| Formula | Case | Functional | Remark | Result |
|---|---|---|---|---|
| a-Si3N4 with 4.3 NH2/nm² and 4.3 NH/nm² | etch step (*N)2Si(OH)2 + H2O(g) + H2O(g) → (*N)Si(OH)3 + *NH + H2O(g) (H2O breaking the Si-N back bond, with a second H2O as the proton's relay; once the site has reacted with 1 H2O), cleavage of the 1.75 Å bond of the Si initially coordinated by O at 1.63 and 1.66 Å and N at 1.75 and 1.79 Å, cell area 1.16 nm² | HSE06-D3(BJ)//r2SCAN+rVV10 | its edge-sharing tetrahedra may be unusually reactive; one patch of a glass that a learned potential made; one site of one small amorphous model; the surface is metastable, as it has a lower form | calculated electronic band gap of the thin slab model at the end of the step, including surface states, with any evolved gas removed 4.50 eV; E_HOMO − E_vac of the slab (after the step, any gaseous product desorbed) -5.38 eV; bottom of the slab's unoccupied states relative to vacuum at the end of the step, with any evolved gas removed -0.88 eV |
| (101) surface of α-cristobalite SiO2 with 4.9 Q³ silanols per nm² | reaction Zr-O-H* + TiCl4 → Zr-O-TiCl3* + HCl (next cycle's ligand exchange; following O-H* + ZrCl4 → O-ZrCl3* + HCl and then O-ZrCl3* + H2O → O-ZrCl2(OH)* + HCl and then O-ZrCl2(OH)* + H2O → O-ZrCl(OH)2* + HCl and then O-ZrCl(OH)2* + H2O → O-Zr(OH)3* + HCl; the grafted Zr is bonded to one O and one OH of the surface), 1.63 nm² supercell | HSE06-D3(BJ)//r2SCAN+rVV10 | other bonds change too | calculated transition-state bandgap of the thin slab with surface states included 4.34 eV; calculated thin-slab band gap with surface states for the product surface after any gaseous product has desorbed 4.63 eV; E_HOMO − E_vac of the slab after the reaction step with any gaseous product removed -8.31 eV; position of the reacted slab's lowest empty electronic state relative to E_vac after release of any product gas -3.68 eV |